{"compound": "HfZr₂CN₂", "space_group": "Imm2", "method": "GGA-PBEsol", "atomic volume [Å³/atom]": 12.0}
{"compound": "Lu2PbCl2", "space_group": "R-3m", "method": "HSE06+D3(BJ)", "atomic volume [Å³/atom]": 26.6}
{"compound": "BeTe (beryllium telluride)", "space_group": "P4₂/mnm", "system": "+2% uniaxial strain along [110]", "method": "GGA-PBEsol", "atomic volume [Å³/atom]": 23.3}
{"compound": "Lu2CN2O2", "space_group": "P63/mmc", "method": "r2SCAN meta-GGA", "atomic volume [Å³/atom]": 13.2}
{"compound": "Sc₂Rh₆B (scandium rhodium boride)", "space_group": "Fm3̄m", "method": "HSE06 hybrid DFT", "atomic volume [Å³/atom]": 13.9}
{"compound": "Ba4AsBr2Cl3", "space_group": "Imm2", "method": "HSE06 hybrid DFT", "atomic volume [Å³/atom]": 38.7}
{"compound": "LaPtTe", "space_group": "P-6m2", "method": "HSE06 hybrid DFT", "atomic volume [Å³/atom]": 25.2}
{"compound": "Cu₂InGaTe₄ (copper indium gallium telluride)", "space_group": "I4̄", "system": "+0.75% biaxial strain in the (110) plane", "method": "HSE06 hybrid DFT", "atomic volume [Å³/atom]": 29.4}
{"compound": "BeCdO2", "space_group": "P-4m2", "method": "GGA-PBEsol", "atomic volume [Å³/atom]": 10.7}
{"compound": "CaBe₂As₂ (calcium beryllium arsenide)", "space_group": "P3̄m1", "method": "r2SCAN meta-GGA", "atomic volume [Å³/atom]": 17.7}
{"compound": "Cd₂SnSiAs₄", "space_group": "I4̄2m", "system": "+3.6% uniaxial strain along [100]", "method": "BEEF-vdW", "atomic volume [Å³/atom]": 27.9}
{"compound": "CuAl₄ intermetallic", "space_group": "I4/mmm", "method": "GGA-PBEsol", "atomic volume [Å³/atom]": 14.9}
{"compound": "MgYIr₄ intermetallic", "space_group": "F4̄3m", "method": "N12-SX", "atomic volume [Å³/atom]": 17.2}
{"compound": "Sr₂WMoO₈ (strontium tungsten molybdenum oxide)", "space_group": "I4̄", "method": "vdW-DF-cx+U", "atomic volume [Å³/atom]": 14.5}
{"compound": "Ag2CdGeS4", "space_group": "I-4", "method": "PBEsol+D3(BJ)", "atomic volume [Å³/atom]": 21.7}
{"compound": "GaAl₅As₆ (gallium aluminum arsenide)", "space_group": "C222", "method": "PET-OMAD-S (machine-learned potential)", "atomic volume [Å³/atom]": 22.9}